According to r2SCAN, the neutral H vacancy (VH) in ferroelectric RbH$_2$PO$_4$ (space group Fdd2, no. 43) (32-atom cell) has a mean outward displacement of first-shell atoms from the defect site of 0.075 Å and a maximum host-atom displacement of 0.104 Å.

According to r2SCAN, the neutral In vacancy (VIn) (11-fold site) in hexagonal BaPt$_4$In$_6$ (space group P$\bar{6}$m2, no. 187) (33-atom cell) has a mean outward displacement of first-shell atoms from the defect site of -0.042 Å and a maximum host-atom displacement of 0.179 Å.

According to r2SCAN, a neutral N vacancy in La2MnAuN (space group P4/mmm) (30-atom cell) has a mean outward displacement of first-shell atoms from the defect site of 0.023 Å and a maximum host-atom displacement of 0.050 Å.

According to r2SCAN, the neutral Sc vacancy (VSc) (site 3 of 3) in monoclinic YScN$_2$ (space group C2, no. 5) (36-atom cell) has a mean outward displacement of first-shell atoms from the defect site of 0.227 Å and a maximum host-atom displacement of 0.258 Å.

At the r2SCAN level, the neutral Ge vacancy (VGe) (5-fold site) in tetragonal Sr$_2$Mg$_4$SnGe$_3$ (space group P$\bar{4}$m2, no. 115) (30-atom cell) shows a mean outward displacement of first-shell atoms from the defect site of -0.032 Å and a maximum host-atom displacement of 0.424 Å.

At the r2SCAN level, the neutral Ag vacancy (VAg) in tetragonal AgCu$_2$ (space group I4/mmm, no. 139) (27-atom cell) shows a mean outward displacement of first-shell atoms from the defect site of -0.047 Å and a maximum host-atom displacement of 0.126 Å.

At the PBEsol level, the neutral Fe vacancy (VFe) (next to 8 Fe, 2 Ni and 2 Pt) in monoclinic Fe$_9$PtPdNi (space group Pm, no. 6) (24-atom cell) shows a mean outward displacement of first-shell atoms from the defect site of -0.033 Å and a maximum host-atom displacement of 0.273 Å.

According to r2SCAN, a neutral vanadium-on-Co antisite in cubic V$_2$MoCo (space group Fm$\bar{3}$m, no. 225) (32-atom cell) has a mean outward displacement of first-shell atoms from the defect site of 0.001 Å and a maximum host-atom displacement of 0.024 Å.

At the r2SCAN level, a neutral Cu vacancy (next to 12 Cu) in Cu7In (space group Fm-3m) (32-atom cell) shows a mean outward displacement of first-shell atoms from the defect site of -0.002 Å and a maximum host-atom displacement of 0.002 Å.

At the r2SCAN level, the neutral In vacancy (VIn) in monoclinic Sc$_3$In$_2$AlN$_6$ (space group P2/m, no. 10) (24-atom cell) shows a mean outward displacement of first-shell atoms from the defect site of 0.099 Å and a maximum host-atom displacement of 0.134 Å.

At the r2SCAN level, a neutral Ag vacancy (8-fold site) in Pd7Ag6 (space group R-3m) (52-atom cell) shows a mean outward displacement of first-shell atoms from the defect site of -0.084 Å and a maximum host-atom displacement of 0.268 Å.

According to r2SCAN, the neutral Nb vacancy (VNb) in cubic K$_2$NbSnO$_6$ (space group Fm$\bar{3}$m, no. 225) (40-atom cell) has a mean outward displacement of first-shell atoms from the defect site of 0.078 Å and a maximum host-atom displacement of 0.129 Å.

According to r2SCAN, the neutral Mg vacancy (VMg) in tetragonal Mg$_2$Rh$_5$CoB$_2$ (space group P4/mbm, no. 127) (40-atom cell) has a mean outward displacement of first-shell atoms from the defect site of -0.011 Å and a maximum host-atom displacement of 0.064 Å.

At the PBEsol level, the neutral C vacancy (VC) in antiperovskite Sm$_3$AlC (40-atom cell) shows a mean outward displacement of first-shell atoms from the defect site of 0.065 Å and a maximum host-atom displacement of 0.065 Å.

According to r2SCAN, the neutral Si vacancy (VSi) in tetragonal NiSiP$_2$ (space group P$\bar{4}$m2, no. 115) (32-atom cell) has a mean outward displacement of first-shell atoms from the defect site of -0.568 Å and a maximum host-atom displacement of 2.098 Å.

At the r2SCAN level, the neutral Cu vacancy (VCu) in FeB-type YCu (space group Pnma, no. 62) (32-atom cell) shows a mean outward displacement of first-shell atoms from the defect site of 0.006 Å and a maximum host-atom displacement of 0.090 Å.